Within r2SCAN, a N_O-Y_Hf pair in HfZrO4 (HZO) (space group #7) (polar orthorhombic phase, Hf and Zr in alternate (001) planes, charge +3, at a 3-fold site of O, C1 symmetry, local vibrational mode: the highest of 2) (remark: its lab check passed, but had no case like this) is found to have an ω_harm of 1132 1/cm, a harmonic LVM frequency (defect nitrogen as ¹⁵N instead of ¹⁴N) of 1111 1/cm and a ¹⁸O-labelled mode wavenumber in the harmonic approximation (label replacing one ¹⁶O at 1.34 Å from the N of the defect) of 1112 1/cm.